DFT-PBEsol predicts that orthorhombic CoNiPt<sub>2</sub>(110) surface (space group Pmmm, orthorhombic) (6.4 Å thin film) has a theoretical energy band gap of 0.0 eV.